At the DFT (LDA) level, Al4PAs2Sb (Pmm2, orthorhombic) ((001) plane strained biaxially by +1%) shows a direction-averaged hole mass mh (harmonic mean) of 0.367 m_e.